r²SCAN gives ordered Ba0.5Ca0.5HfO3 [Pm] (in the unit cell of BaCaTi2O6) an effective mass of electrons of 0.54 mₑ. PBEsol predicts that an ultrathin sheet of Sn2SO (both in-plane lattice constants changed by -2%) (remark: doubtful) has an ionization potential (IP) of 4.99 eV.